DFT results

We ran PET-MAD-S 1.6 (machine-learned potential) on Al7Mg (space group R-3m, no. 166) and found that its cell volume per atom is 17 Å3/atom.
We ran revPBE on Hg4S3Te (space group P-4m2) (P-4m2 order) and found that its theoretical energy band gap is 0.0 eV.
We ran GGA-PBE on a two-dimensional (2D) nanosheet of GeS (remark: doubtful: it relaxed to a cell whose proportions differ from the given one's by over 8%) and found that its theoretical direct band gap is 1.881 eV.
When O5SnW (space group Pmc2_1, no. 26) is calculated with rev-vdW-DF2, the density is 5.838 g/cm³, the mean nearest-neighbour (NN) spacing is 1.868 Å, the unit-cell parameter a is 3.460 Å, the length of lattice vector b is 11.68 Å, the length of lattice vector c is 5.383 Å and the mean distance between the tin site and the 4 closest atoms is 1.991 Å.
When GaInSSe (space group R3m, no. 160) (ε_biax = -1.6% in the (0001) plane) is calculated with PBE+D3(BJ), the lattice strain perpendicular to the (0001) planes is 1.010 %.
When P4TlY3Zn (space group P-43m, no. 215) is calculated with GGA-PBE (remark: without LO-TO splitting), the top zone-centre optical mode is 297 cm^-1.
We ran GGA-PBE on CGe4Si3Sn2 (space group R3m, no. 160) (ε_biax = -1.5% in the (0001) plane) and found that its DOS within ~0.2 eV of EF is 0.108 states/eV per atom, its elastic strain energy is 5.047 meV/atom and its mean biaxial stress (tension positive) is -2.369 GPa.
We ran GGA-PBE on VMnZn (space group Ama2) and found that its density is 7.243 g/cm³, its mean nearest-neighbour (NN) spacing is 2.322 Å, its unit-cell parameter a is 7.767 Å, its length of lattice vector b is 8.558 Å, its length of lattice vector c is 4.725 Å and its mean distance between the vanadium site and the 16 closest atoms is 2.856 Å.